According to DFT-r2SCAN, EuB3O6 in R3 has a mass density of 5.57 g/cc, a decomposition energy (negative if stable) of 52 meV per atom and a cohesive energy per atom of 6.53 eV atom⁻¹.